Calculations on a W-on-Sc substitution (WSc) in rhombohedral NOSc2 (R-3m, #166) (sublattice concentration 1/26) with PBEsol yield a density of states within about 0.4 eV of the Fermi energy of 0.259 states/eV per atom. With MS2, we obtain for cubic ordered HfSi0.75Ge0.25 (Pm-3m, #221) a density of states within about 0.4 eV of the Fermi energy of 0.276 states/eV per atom. With PBEsol, we obtain for a Br-on-C substitution (Br_C) in trigonal CV2 (P-3m1, #164) (sublattice concentration 1/9) a density of states within about 0.4 eV of the Fermi energy of 0.700 states/eV per atom. Calculations on a P-on-Ir substitution (PIr) in rutile-type iridium oxide (sublattice concentration 1/8) with BEEF-vdW yield a density of states within about 0.4 eV of the Fermi energy of 0.424 states/eV per atom. With HSE06, we obtain for a neutral Mn vacancy (VMn) in tetragonal AgAl2Mn (P4/mmm, #123) (32-atom supercell) a density of states within about 0.4 eV of the Fermi energy of 0.255 states/eV per atom, a near-E_F spin polarization of -6.33 %, a total spin magnetic moment of the cell of 22.27 Bohr magnetons and a largest atomic spin magnetic moment of 3.639 Bohr magnetons. Calculations on tetragonal In7Rh5 (I4mm, #107) with r2SCAN yield a density of states within about 0.4 eV of the Fermi energy of 0.556 states/eV per atom. Calculations on a (010)-oriented monoclinic Ca2Cu2Sn surface (C2/c, #15) (8.4 Å thick film) with LDA yield a density of states within about 0.4 eV of the Fermi energy of 0.448 states/eV per atom. Calculations on a Si-on-Mg substitution (Si_Mg) in spinel Mg2O4V (sublattice concentration 1/8) with HSE06 yield a density of states within about 0.4 eV of the Fermi energy of 0.000 states/eV per atom, a total spin magnetic moment of the cell of 6 Bohr magnetons and a largest atomic spin magnetic moment of 1.578 Bohr magnetons.